The (100) surface of HfNi2Si2 (space group I4/mmm) (3.8 Å film) was studied in GGA-PBE, where its nearest-neighbor distance averaged over all atoms equals 2.333 angstrom, its separation of the film's two opposite outermost atomic planes equals 2.390 angstrom and its minimum atomic pair distance r_min equals 2.240 angstrom.

A 2D form of Hf1 Se1 Te1 (space group P3m1) (2-layer slab) was studied in PBE+D3(BJ), where its nearest-neighbor distance averaged over all atoms equals 2.737 angstrom, its out-of-plane distance between the outermost atoms equals 9.771 angstrom and its average spacing between adjacent layers equals 6.392 angstrom.

Within GGA-PBE, the (001) surface of pyrite-type SnO2 (space group Pa-3) (7.8 Å film) is found to have a nearest-neighbor distance averaged over all atoms of 2.038 angstrom, a separation of the film's two opposite outermost atomic planes of 6.939 angstrom and a minimum atomic pair distance r_min of 1.992 angstrom.

A (0 1 0) slab of Ir-Rh-Pd compound IrRhPd2 (space group C2/m) (5.4 Å thick film) was studied in GGA-PBEsol, where its nearest-neighbor distance averaged over all atoms equals 2.561 angstrom, its separation of the film's two opposite outermost atomic planes equals 4.155 angstrom and its minimum atomic pair distance r_min equals 2.501 angstrom.

A (1 1 0) slab of Ru-Ni-Cu compound RuNiCu3 (space group I4mm) (7.1 Å thick film) was studied in GGA-PBEsol, where its nearest-neighbor distance averaged over all atoms equals 2.442 angstrom, its separation of the film's two opposite outermost atomic planes equals 5.339 angstrom and its minimum atomic pair distance r_min equals 2.410 angstrom.

A (1 1 0) slab of MoSi2-type Hf2Cu (space group I4/mmm) (11.0 Å thick film) was studied in LDA, where its nearest-neighbor distance averaged over all atoms equals 2.687 angstrom, its separation of the film's two opposite outermost atomic planes equals 8.647 angstrom and its minimum atomic pair distance r_min equals 2.659 angstrom.

The (110) surface of HfW2CrN2 (space group P4mm) (4.3 Å film) was studied in LDA (remark: doubtful), where its nearest-neighbor distance averaged over all atoms equals 2.071 angstrom, its separation of the film's two opposite outermost atomic planes equals 2.319 angstrom and its minimum atomic pair distance r_min equals 1.919 angstrom.

A 2D form of Bi1 Sb1 Se1 Te2 (space group P2/m) (2-layer slab) was studied in r2SCAN+D3(BJ), where its nearest-neighbor distance averaged over all atoms equals 2.997 angstrom, its out-of-plane distance between the outermost atoms equals 17.41 angstrom and its average spacing between adjacent layers equals 10.23 angstrom.